Calculated properties

DFT (PBE) run on BiNa₃O₄ in I4̄2m, No. 121 finished: mass density = 4.024 g/cm3, mean NN distance = 2.145 angstrom, lattice parameter along the a axis = 5.244 angstrom, length of lattice vector c = 10.27 angstrom, average Bi-site bond length (4 nearest neighbors) = 2.028 angstrom
DFT (PBEsol) run on Y8O8STe3 in P4/mmm finished: hole effective mass (harmonic mean over directions) = 0.465 m_e